Computed values

HSE run on PbRbSbBr₆ [P312, #149] finished: computed E_gap = 3.38 eV
HSE run on Re₃C [P6̄m2, #187] finished: computed E_gap = 0.00 eV
GGA-PBEsol run on NiRuHf₂ [P4/mmm, #123], at the lattice parameters of Hf₂RuRh finished: computed E_gap = 0.00 eV
HSE run on PtV₃N [Pmmm, #47] finished: computed E_gap = 0.00 eV
HSE run on InIrS [Pmn2₁, #31] finished: computed E_gap = 1.03 eV
GW (G0W0 from r2SCAN) run on B₃As₂Sb [P3m1, #156] finished: computed E_gap = 1.35 eV
r²SCAN run on Zn₄W₂Ti₅Zr [I4/mmm, #139] finished: computed E_gap = 0.00 eV
DFT-LDA run on AlIn₃P₃As [Amm2, #38], biaxially strained by +2.4% in the (010) plane finished: computed E_gap = 0.30 eV
HSE12s run on NiTiGe [Pnma, #62], +2% strain along [010], no Poisson relaxation finished: computed E_gap = 0.00 eV
HSE run on MgBa₅ [P6̄2m, #189] finished: computed E_gap = 0.00 eV
GGA-PBEsol run on Co₂C [Pnnm, #58], biaxially strained by -0.75% in the (001) plane finished: computed E_gap = 0.00 eV
evGW0@r2SCAN run on AlInBP₃ [Cm, #8] finished: computed E_gap = 1.53 eV
DFT-LDA run on PdPt2Bi2 [R-3m], +2% biaxial strain in the (0001) plane, other dimensions held finished: computed E_gap = 0.00 eV
DFT-LDA run on Mg7Sn [P-6m2] finished: computed E_gap = 0.00 eV
HSE run on BaAgS2 [P4/mmm] finished: computed E_gap = 0.00 eV
GGA-PBEsol run on chalcopyrite GaAgS₂ [I4̄2d, #122], biaxially strained by -3% in the (001) plane finished: computed E_gap = 0.95 eV [lab value: unstrained GaAgS2 (I-42d): band gap 2.7 eV (300 K, thermal gap)]
DD-r2SCANH run on NbKO₃ [P4mm, #99] finished: computed E_gap = 3.53 eV
PBEsol+DMFT run on CuCl₃ [C2/m, #12], uniaxially strained by -2.4% along [001] finished: computed E_gap = 0.00 eV
HSE run on AlPOS₃ [P1, #1] finished: computed E_gap = 4.26 eV
DD-PBE0 run on Al2BP3 [P3m1], -1.5% biaxial strain in the (0001) plane finished: computed E_gap = 1.44 eV
HISS run on SrC₂-II finished: computed E_gap = 4.03 eV
PBEsol+SOC run on EuOH [R3̄m, #166], (0001) biaxial strain, ε_∥ = -4.5%, ε_⊥ = 0 finished: computed E_gap = 0.00 eV
r2SCAN-L run on PtIn4 [Pm-3m] finished: computed E_gap = 0.00 eV
HSE run on FeCuP [P4/nmm] finished: computed E_gap = 0.00 eV
HSE run on Zr₂Si₃C₅ [I4̄m2, #119] (remark: doubtful) finished: computed E_gap = 0.33 eV
HSE run on ZnLi₂GeTe₄ [I4̄2m, #121] finished: computed E_gap = 1.26 eV
HSE run on Al₂Rb₂SiGe [Amm2, #38] finished: computed E_gap = 0.70 eV
HSE run on 2H-SiC [P6₃mc, #186] finished: computed E_gap = 3.24 eV [lab value: band gap 3.3 eV (2H, 298 K, indirect, approximate)]
HSE run on PbO [Pmn2₁, #31], at the lattice parameters of SnO finished: computed E_gap = 2.52 eV [lab value: unstrained PbO (tetragonal, P4/nmm): band gap 1.9 eV (indirect)]
M08-SO run on CdZnIn4O8 [R3m], +1.6% biaxial strain in the (0001) plane, other dimensions held finished: computed E_gap = 4.63 eV
r2SCAN+rVV10 run on Sc3NiIn2 [P4/mmm] finished: computed E_gap = 0.00 eV
r2SCAN+SOC run on Pd₂HfLu [Pm, #6] finished: computed E_gap = 0.00 eV